First-principles data

gas-phase EI fragmentation pathway PF₂ + e⁻ → PF + F⁺ + 2e⁻ by r2SCAN-D4//ωB97X-D3(BJ) (remark: not checked against measurements) => thermochemical threshold at 0 K 22.63 eV
Si₂N₂O (amorphous), reaction Si-O + HBr → Si-Br + H-O of one molecule with one Si-O bond, at one 1.64 Å bond picked as typical, with the attacked Si bonded to 1 O and 3 N, and the leaving O to 2 Si at an angle of 126° to the bond by transition-state theory on r2SCAN+rVV10 (remark: not checked against measurements; a learned potential made the glass; the highest of 2 saddles; rough, as the saddle's unstable mode wasn't resolved; no tunnelling or back reaction) => log10 of the pre-exponential factor in s⁻¹ at 25 °C, including the zero-point contribution 11.0, log₁₀ k (k in s⁻¹, from the reactant complex, 400 °C) -10.2, log10(r/s⁻¹) for the per-bond rate r at 400 °C and an equilibrium gas pressure of 1 bar -20.0, log10 of the pre-exponential factor in s⁻¹ at 400 °C, including the zero-point contribution 11.7, log₁₀ k (k in s⁻¹, from the reactant complex, 900 °C) -0.6, log10(r/s⁻¹) for the per-bond rate r at 900 °C and an equilibrium gas pressure of 1 bar -9.3
non-crystalline TiO₂ with 4.1 surface OH groups per square nanometer, reaction [C2H5O]* + Ru(EtCp)2 → EtCp* + [C2H5O]Ru(EtCp) (Ru(EtCp)2 = bis(ethylcyclopentadienyl)ruthenium) at a full inhibitor layer of ethanol (bound by EtOH + OH* → C2H5O* + H2O; 4.1 per nm²), 1.46 nm² cell by rev-vdW-DF2//r2SCAN+rVV10 (remark: not checked against measurements; one patch of a glass that a learned potential made) => reaction energy between isolated reactants and isolated products 2.44 eV
an O vacancy with added F near the interface of amorphous SiO2 on amorphous InGaZnO4 (model 2), 0.4 Å into the amorphous SiO2 from interface 1 by HISS (remark: one site in one model; includes a wider rearrangement of the stack; not checked against measurements) => Eb(F) at constant q = +1 (vs. free F atom, Eb > 0 means bound) 6.97 eV, Eb(F) at constant q = 0 (vs. free F atom, Eb > 0 means bound) 3.58 eV, fluorine binding energy (positive when bound, relative to the free atom) for EF at the top of the valence band of amorphous InGaZnO₄ 4.71 eV, dissociation energy for release of a free F atom, EF at midgap of a-InGaZnO₄ 6.49 eV, binding energy Eb referenced to an isolated F atom, positive for a bound state, for the Fermi level at the conduction band minimum of amorphous InGaZnO₄ 5.38 eV
wurtzite ZnO (P63mc), Mg on Zn's site next to a vacancy of Zn, charge 0, spin 1, about C1 symmetry, nucleus: Zn with 4 O at 1.94 to 2.01 Å, 5.31 Å from the atom with the most spin by PBEsol on HSE06 geometries => ⁶⁷Zn quadrupolar coupling constant CQ 12.4 MHz, Voronoi spin population of the atom 0.015 electrons
diamond cubic Si, complex of Mn in an interstitial position and a substitutional B dopant (Mnᵢ–B_Si), charge 0, spin 2, about Cs symmetry, nucleus: Si with 1 B at 2.08 Å and 3 Si at 2.39 Å, 4.32 Å from the atom with the most spin by HSE06 (remark: the isotropic part lacks core polarization) => ²⁹Si a_iso -9.39 MHz, axial spin-dipolar term b of the ²⁹Si A-tensor (A∥ = a_iso + 2b) -0.53 MHz
gaseous Si(NMe2)3(NEtMe), name: tris(dimethylamino)(ethylmethylamino)silane by r2SCAN-D4//ωB97X-D3(BJ) (remark: not checked against measurements) => vertical ionization energy 6.85 eV, adiabatic ionisation energy 6.85 eV
alpha-quartz SiO₂ (P3₂21, no. 154), complex of O-site F and Si-site C (F_O–C_Si), charge -1, C1 symmetry, local vibrational mode: the 3rd highest of 3, in a phonon gap by PBEsol at r2SCAN's lattice (remark: its lab check passed, but had no case like this) => ν_harm 922 cm⁻¹
amorphous InGaZnO4 of low density (5.53 g/cm³), In atom (with a share of the trapped electrons; neighbours O at 2.11, 2.12 and 2.13 Å; nearest metal In at 2.68 Å; 2.64 Å from the defect) at an O vacancy holding one H (charge -1; as H on metal; the missing O was bonded to 1 In, 1 Ga and 1 Zn; nearest metals Ga at 1.8 Å, Zn at 1.9 Å, In at 2.6 Å, Ga at 2.8 Å and Ga at 3.4 Å) by r2SCAN (remark: a learned potential made the glass; metals trap two of the electrons, and in HSE06 such forms are almost never as stable as charge +1) => defect-induced increase in the s-electron population of the atom's sphere 0.18
surface dissociation step CoCl₂* + * → CoCl* + Cl* on Co/Si-terminated CoSi(100) by r2SCAN+rVV10//rev-vdW-DF2 (remark: the same calculation in rev-vdW-DF2 missed its lab check; the energy of spin polarization is rev-vdW-DF2's; the slab's lower magnetic state isn't used) => energy barrier for the surface reaction from the adsorbed initial state 0.76 eV, apparent activation barrier, referenced to the gas-phase reactant -2.68 eV
hexagonal Os (P6₃/mmc, no. 194), unsupported 1.1-nm-thick nanosheet with (112̄0) faces, made, 8 atomic layers by r2SCAN (remark: this method missed its lab check on elements' work functions; the relaxation wasn't fully converged; magnetic here, unlike the bulk, perhaps spuriously) => work function Φ 4.79 eV
layered h-GaN (constrained flat) with 12.5 cat.% Ca and charge-compensating nitrogen vacancies (4.17% of N sites), stress-free, one quasi-random Ga42Ca6N46 cell by r2SCAN+rVV10 => mean Bader charge on Ga atoms 1.66 e, mean Bader charge on Ca atoms 1.40 e, mean Bader charge on N atoms -1.70 e
fcc Ag, Va_Ag-mediated Co_Ag diffusion, path: the lowest for long-range travel by PBEsol => activation barrier for hopping 0.91 eV
clean (111) surface of copper, C atom (bonded to 3 H and C) of intact adsorbed acetic acid, coverage 1.14 per nm² by RPBE ΔSCF on r2SCAN+rVV10 geometries (remark: not checked against measurements; the hole is probably overscreened in this small cell; a charge-transfer final state, so the main line may lie higher) => C 1s binding energy shift with respect to C bound to 3 H and another C in gaseous AcOH (adsorbate-free surface's work function added) -0.69 eV
TiNF adsorbed on the N/Ti-terminated TiN(100) surface by RPBE//rev-vdW-DF2 (remark: the same calculation in rev-vdW-DF2 missed its lab check) => formation energy relative to Ti(s), HF(g), NH₃(g) and H₂(g) -0.87 eV
dissociative ionization of gas-phase IrCl₃Br by electron impact to give IrCl₂Br⁺ + Cl + 2e⁻ by B2GP-PLYP-D3(BJ)//ωB97X-D3(BJ) (remark: not checked against measurements; a ground state's spin is unsure) => thermochemical threshold at 0 K 11.50 eV